compound & symmetry & method & remark & formation energy [eV/atom] & measured \\
\hline
ZrSiC2 & P3m1 & PET-OMat-S (machine-learned potential) & - & -0.1 & - \\
orthorhombic Y3FeAs3 (yttrium iron arsenide) & No. 64 & DFT-PBE & - & -1.1 & - \\
tetragonal FeBF5 & No. 85 & PBE+U & - & -2.9 & - \\
trigonal TaMoN2 (tantalum molybdenum nitride) & No. 156 & SevenNet-l3i5 (machine-learned potential) & - & -0.7 & - \\
InPb2N & P63/mmc & DFT (r2SCAN) & doubtful: it includes the strain energy of another functional's geometry & 0.4 & - \\
orthorhombic Tl2Ag2SnS4 (thallium silver tin sulfide) & No. 72 & DFT-PBEsol & - & -0.3 & - \\
TaMoN2I2 & P-6m2 & DFT (r2SCAN) & doubtful: it includes the strain energy of another functional's geometry & 0.2 & - \\
rhombohedral hafnium germanate & No. 166 & DFT-PBEsol & - & -2.5 & - \\
Sr4Fe6SbO12 & Fmm2 & PBE+U & - & -2.0 & - \\
orthorhombic Tm4Ho8Ni5Sb (thulium holmium nickel antimonide) & No. 71 & DFT-PBE & - & -0.4 & - \\
trigonal Nb-W compound NbW2 & No. 164 & MACE-MPA-0 (machine-learned potential) & - & 0.4 & - \\
Ni6HgSn & R-3m & DFT (LDA) & doubtful: it includes the strain energy of another functional's geometry & 0.0 & - \\
1T-TiSe2 & P-3m1 & MACE-MPA-0 (machine-learned potential) & doubtful: it includes the strain energy of another functional's geometry & -1.1 & - \\
tetragonal LuInO3 (lutetium indium oxide) & No. 140 & PW91 & doubtful: it includes the strain energy of another functional's geometry & -2.2 & - \\
Mg3CdZn2Te6 & P3m1 & DFT-PBEsol & - & -0.5 & - \\
orthorhombic BaAl2SnO6 (barium aluminum tin oxide) & No. 44 & SevenNet-0 (machine-learned potential) & - & -2.4 & - \\
trigonal Ni-Cu-Sn compound NiCuSn2 & No. 156 & DFT-PBEsol & - & -0.2 & - \\
monoclinic SnGe6Si & No. 6 & LAK & doubtful: it includes the strain energy of another functional's geometry & 0.1 & - \\
monoclinic VMoSi4 (vanadium molybdenum silicide) & No. 12 & DFT (r2SCAN) & - & -0.4 & - \\
rhombohedral Hf2Nb2TaC5 (hafnium niobium tantalum carbide) & No. 160 & SevenNet-l3i5 (machine-learned potential) & - & -0.8 & - \\
CaBaSn2O6 & P4/mmm & MACE-MPA-0 (machine-learned potential) & - & -2.3 & - \\
cubic BaCaTi2O6 (barium calcium titanium oxide) & No. 225 & SevenNet-0 (machine-learned potential) & - & -3.1 & - \\
monoclinic NiTlO2F2 & No. 11 & PBE+U & - & -1.4 & - \\
cubic copper(I) sulfide & No. 224 & DFT (r2SCAN) & - & -0.1 & Cu2S (phase not stated): formation enthalpy = -79.5 kJ/mol \\
orthorhombic TaNbP2 (tantalum niobium phosphide) & No. 44 & DFT-PBE & - & -1.0 & - \\
tetragonal EuCo4Ni6Si2 (europium cobalt nickel silicide) & No. 129 & PBE+U & - & -0.2 & - \\
spinel iron orthotitanate & No. 227 & DFT-PBEsol & - & -1.9 & formation enthalpy = -1501.2 kJ/mol (spinel, 298 K) \\
rhombohedral InMnF3 (indium manganese fluoride) & No. 160 & DFT-PBEsol & - & -1.9 & - \\
NbTaSi4 & F222 & DFT-PBEsol & - & -0.6 & - \\
tetragonal Fe-Co-Pd compound Fe5Co4Pd & No. 123 & DFT-PBEsol & - & 0.0 & - \\
CdIn2SnSb4 & Cm & PET-OMAD-S (machine-learned potential) & - & 0.0 & - \\
monoclinic Pt4Ni4Ge3Sn5 & No. 6 & MACE-MPA-0 (machine-learned potential) & - & -0.4 & - \\